Compound	Symmetry	Case	observed	Functional	Remark	Result
orthorhombic RuNbO4	Cmmm	-	-	PBEsol	-	density of states N(E) averaged over approximately E_F ± 0.2 eV 0.686 states/eV per atom; degree of spin polarisation around E_F -14.52 %; maximum site-projected spin moment 0.195 μB
monoclinic ordered RuGe0.5Si0.5	P2_1	ε_[010] = -1.6%, uniaxial	-	MACE-MPA-0 (machine-learned potential)	-	ΔE vs. the undeformed cell 2.060 meV/atom; axial stress under uniaxial loading (tensile positive) -3.036 GPa
orthorhombic Cd2SeSO8	Amm2	-	-	PBEsol	-	atomic volume 13.8 Å3/atom
In2Al2SbPAs2	P1	P1 order with 67% unlike pairs	-	PBE	-	reciprocal of the direction-averaged inverse hole effective mass 0.406 m_e; energy relative to the ordered Pm structure -1.799 meV/atom
triclinic Li3TiFe4O8	P-1	-	-	r2SCAN	-	maximum site-projected spin moment 3.860 μB
orthorhombic ordered Sn0.5Ge0.5S	Cmc2_1	-	-	rev-vdW-DF2	-	heat of formation -0.46 eV/atom
rhombohedral PbSnTe2	R-3m	-	-	PBEsol	doubtful: the gap is so narrow that the bands may be inverted	effective mass of electrons 0.11 m_e
InAlN2	Pmn21	on the lattice of GaAlN2	Al0.5In0.5N (alloy, wurtzite, P63mc): optical gap 2.56 eV (film, sputtered on sapphire, degenerate n-type 10^20-10^21 cm-3, Burstein-Moss shifted)	PBE	-	calculated bandgap energy 1.59 eV
HfW2N3	P-3m1	-	-	MACE-MPA-0 (machine-learned potential)	doubtful: it relaxed to a cell whose proportions differ from the given one's by over 8%; without LO-TO splitting	ω_max(Γ) 514 cm⁻¹
YCl3	-	two-dimensional structure, isotropic in-plane strain of -0.75%	-	LDA (VWN)	-	reciprocal of the direction-averaged inverse hole effective mass 1.480 m_e
orthorhombic ordered Hf0.5Ti0.5O2	Pmmm	strained +4.5% in shear between [100] and [001]	-	PET-OMat-S (machine-learned potential)	-	ΔE vs. the undeformed cell 7.441 meV/atom; stress in shear 4.499 GPa
matlockite-type PbFBr	-	lattice fixed to that of PbFCl	-	HSE06@PBE	-	calculated min. direct gap 3.396 eV
cubic Fe4AlGaO8	F-43m	-	-	PBEsol	doubtful	density of states N(E) averaged over approximately E_F ± 0.4 eV 0.472 states/eV per atom; degree of spin polarisation around E_F -62.03 %
rutile-type IrO2	-	under biaxial strain of +1% in the (110) plane	-	optB88-vdW	-	density of states N(E) averaged over approximately E_F ± 0.2 eV 0.510 states/eV per atom
orthorhombic ZrSi2O6	C222	-	-	r2SCAN+SOC	-	atomic volume 17.0 Å3/atom
Ni2AlGe	Fm-3m	-	-	MS2	-	density of states N(E) averaged over approximately E_F ± 0.2 eV 0.331 states/eV per atom; mean Fermi velocity ⟨v_F⟩ 7.344 10⁵ m/s